| Crystal | Symmetry | System | Method | Remark | QTAIM charge of the Cl atom with the defect in the +1 charge state [e] | QTAIM charge of the Cl atom with the defect in the 0 charge state [e] | QTAIM charge of the Cl atom with the defect in the -1 charge state [e] |
|---|---|---|---|---|---|---|---|
| MgZnO2 | Pmc21 | interstitial Cl, an ordered alloy | r2SCAN | the guest may have taken a host atom's site | -0.76 | -0.77 | -0.79 |